The (111) facet of In$_{2}$Mg$_{6}$N (P4/mmm) was studied in DFT-r2SCAN, where its work function equals 3.66 eV.

Within DFT-r2SCAN, the (01$\bar{1}$5) facet of Cu$_{3}$Si$_{2}$ (R$\bar{3}$m) is found to have a work function of 4.57 eV.

Within DFT-r2SCAN, the (211) facet of D03 AlCu$_{3}$ is found to have a work function of 4.56 eV.

The (100) facet of GeNb$_{4}$Ni (I422) (no spin) was studied in DFT-r2SCAN, where its work function equals 3.47 eV.